First-principles data

HSEsol predicts that In16BiAs15 in I-43m has a crystal density of 5.85 g/cm3 and an E_hull (compound itself excluded from the hull) of 9 meV per atom.